First-principles data

orthorhombic perovskite SrSnO3 (space group Pnma), uniaxial ε_[010] = +2%, ε_⊥ = 0 / PBE / hole effective mass m_h* harmonically averaged over directions 2.108 m_0 / strain energy 3.573 meV per atom / uniaxial stress (tension positive) 4.334 GPa
LiCuCl2 (space group R-3m), at 3 GPa / PW91 / hole effective mass m_h* harmonically averaged over directions 1.738 m_0
BaSrHfPbO6 (space group Pmm2), on the lattice of BaSrHfTiO6 / PBE (remark: doubtful) / hole effective mass m_h* harmonically averaged over directions 0.877 m_0
Sn2ZrSiO6 (space group Amm2) / PBE / hole effective mass m_h* harmonically averaged over directions 0.495 m_0
rhombohedral Bi2FeAlO6 (space group R3) / PBEsol (remark: doubtful) / hole effective mass m_h* harmonically averaged over directions 4.591 m_0
orthorhombic GeF2 (space group Pnma) / PBE (remark: doubtful: it relaxed to a cell whose proportions differ from the given one's by over 8%) / hole effective mass m_h* harmonically averaged over directions 2.529 m_0
trigonal ordered LuIn0.5Ga0.5O3 (space group P-3m1), cell parameters taken from Sc2InGaO6 / mBJ / hole effective mass m_h* harmonically averaged over directions 1.624 m_0
tetragonal RbAgO (space group I4/mmm), ε_biax = -1.5% in the (100) plane / WC (remark: doubtful) / hole effective mass m_h* harmonically averaged over directions 3.590 m_0